DFT results

Sn2SiGe2 (C2/m), (010) surface, 7.6 Å film by r²SCAN => work function φ 4.4 eV
VWMo₂Si₈(010) slab (Cmm2), 11.7 Å slab by r²SCAN => work function φ 4.5 eV
ZrIrCoZn(110) slab (F4̄3m), 10.8 Å slab by HISS+SOC => work function φ 4.1 eV
TiCu₂Al₄(112̄0) slab (R3m), 5.6 Å slab by r2SCAN+rVV10 => work function φ 4.1 eV
Y8Ag2Ga, (100) film, about 8 Å thick (on the ordered crystal's own axes), with Cu for the outermost Ag by WC => work function φ 2.5 eV
YZrN₂(110) slab (P4/mmm), 9.4 Å slab by HSE06 (remark: doubtful) => work function φ 1.6 eV
Sb₄Se₃Te₃, tin substitutional on antimony (site 1 of 4) in a sheet, 25% Sn doping by r2SCAN+D3(BJ) (remark: doubtful) => work function φ 5.1 eV
CrNi₄(110) slab (I4/m), 3.9 Å slab by HLE17 => work function φ 5.1 eV
Sc6Al2O (Fm-3m), (111) surface, 5.1 Å film by HSE06 => work function φ 4.1 eV
Hf₂V₂C₃(001) slab (C2/m), 10.0 Å slab by r²SCAN (remark: doubtful) => work function φ 3.9 eV
SrNi2Si (Pmmn), (100) surface, 6.0 Å film by SG4 => work function φ 3.2 eV
Sc₃Rh₂Al(101) slab (P4/mmm), 12.3 Å slab by r²SCAN => work function φ 3.6 eV
CaPt₂AlSi(100) slab (P4/nmm), 16.5 Å slab by HSE12 => work function φ 3.8 eV
BaSr₂In₃, (101) surface slab, roughly 8 Å in thickness, a {310} face of the cubic parent, outermost indium substituted with gallium by HSE06 => work function φ 2.9 eV
ScRhPtIn(100) slab (I4̄m2), 12.8 Å slab by HSE12s => work function φ 4.0 eV
YBr₃ (yttrium bromide), neutral bromine vacancy in a sheet, 32-atom supercell by LDA (remark: doubtful: the cell's symmetry or starting geometry may have kept it from a lower structure) => work function φ 3.6 eV